Compound & Symmetry & Functional & Density of states within about 0.2 eV of the Fermi energy [states/eV per atom] & Mean Fermi speed [10⁵ m/s] \\
\hline
Sn2InN & #160 & WC & 0.386 & 8.006 \\